First-principles data

PbZrSn2O7 (P21/m); MS0 (remark: doubtful: it includes the strain energy of another functional's geometry); enthalpy of formation: -2.16 eV/atom
tetragonal Li8Ge (I4/mmm, No. 139); PET-OMat-S (machine-learned potential); compression modulus: 19 GPa
trigonal Hf6NO (P3, No. 143); MACE-MPA-0 (machine-learned potential); volume per atom: 17.3 A^3/atom
monoclinic molybdenum(III) sulfide (Mo2S3) (P21/m, No. 11); AM05 (remark: doubtful: the average over energy may be far from the value at the Fermi level itself, and can even change the other way); density of states N(E) averaged over approximately EF ± 0.2 eV: 0.447 states/eV per atom
OsNiF6 (R-3); MACE-MPA-0 (machine-learned potential); shear modulus (VRH average): 31.66 GPa; polycrystalline Young's modulus (Hill): 71.67 GPa; ν_VRH: 0.132; longitudinal wave velocity of the polycrystalline aggregate: 3.591 km s⁻¹; polycrystalline transverse sound velocity: 2.338 km s⁻¹; Debye temperature (elastic): 324.5 K
tetragonal Sr4CuAuSb2 (P4/mmm, No. 123); optB88-vdW (remark: without LO-TO splitting); ω_max(Γ): 149 cm^-1
1T-hafnium(IV) telluride (P-3m1, No. 164), +0.8% [11-20] uniaxial strain; HSE06+D3(BJ); calculated bandgap: 0.00 eV
rhombohedral RuAgF6 (R-3, No. 148), -2.4% [0001] uniaxial strain; r2SCAN; volume per atom: 14.3 A^3/atom
tetragonal barium difluoride (BaF2) (P4/nmm, No. 129); DD-r2SCANH+SOC; calculated bandgap: 11.25 eV; vs experiment: BaF2 (cubic fluorite, Fm-3m): band gap = 11.0 eV
O'3-NaNiO2 (C2/m), +1.5% biaxial strain in the (001) plane, other dimensions held; LDA+U; calculated bandgap: 0.43 eV
Si3Ge4 (C2/m), at 2 GPa; HSE06; calculated bandgap: 1.08 eV
monoclinic RbGaP (C2/m, No. 12); r2SCAN; volumetric mass density: 4.032 g/cm^3; average nearest-neighbor distance ⟨dNN⟩: 2.700 angstrom; unit cell dimension a: 10.65 angstrom; unit-cell parameter b: 3.982 angstrom; unit-cell edge length c: 8.360 angstrom; conventional-cell β: 120.1 °
rhombohedral Ti2ScN (R-3m, No. 166); HSE06; lowest Γ-point phonon frequency excluding acoustic modes (imaginary reported as negative): 121.0 cm^-1
orthorhombic TaWC2 (Imm2, No. 44), lattice fixed to that of TaWN2; HSE06; calculated bandgap: 0.00 eV
monoclinic LuTaS4 (P2/c, No. 13); r2SCAN; calculated bandgap: 1.24 eV
monoclinic MnPdPt2Ni2 (P2/m, No. 10); PBEsol; volume per atom: 13.1 A^3/atom